According to scalar-relativistic ωB97M-V, the Cu–W pair (neutral atoms, isolated) (lowest-energy electronic solution found, vs. two non-interacting atoms) (remark: not checked against measurements; lacks spin-orbit coupling, which matters here) has an interaction energy (1.6 Å apart) of 7.783 eV, an interaction energy (1.8 Å apart) of 2.045 eV, an interaction energy (2 Å apart) of -0.486 eV and an interaction energy (2.2 Å apart) of -1.525 eV.
At the scalar-relativistic MP2 level, the Ne–Ta pair (neutral atoms, isolated) (lowest-energy electronic solution found, vs. two non-interacting atoms) (remark: not checked against measurements; lacks spin-orbit coupling, which matters here) shows an interaction energy (0.8 Å apart) of 191.3 eV, an interaction energy (0.9 Å apart) of 118.5 eV, an interaction energy (1 Å apart) of 75.48 eV, an interaction energy (1.1 Å apart) of 48.78 eV, an interaction energy (1.2 Å apart) of 31.70 eV and an interaction energy (1.3 Å apart) of 20.77 eV.
At the scalar-relativistic PBE0 level, the Be–Xe pair (neutral atoms, isolated) (lowest-energy electronic solution found, vs. two non-interacting atoms) (remark: not checked against measurements) shows an interaction energy (1.5 Å apart) of 10.82 eV, an interaction energy (1.6 Å apart) of 7.819 eV, an interaction energy (1.8 Å apart) of 4.293 eV, an interaction energy (2 Å apart) of 2.519 eV, an interaction energy (2.2 Å apart) of 1.542 eV and an interaction energy (2.4 Å apart) of 0.957 eV.
At the scalar-relativistic PBE0 level, the K–Ag pair (neutral atoms, isolated) (lowest-energy electronic solution found, vs. two non-interacting atoms) (remark: not checked against measurements) shows an interaction energy (1.2 Å apart) of 54.20 eV, an interaction energy (1.3 Å apart) of 36.09 eV, an interaction energy (1.4 Å apart) of 24.00 eV, an interaction energy (1.5 Å apart) of 15.92 eV, an interaction energy (1.6 Å apart) of 10.52 eV and an interaction energy (1.8 Å apart) of 4.433 eV.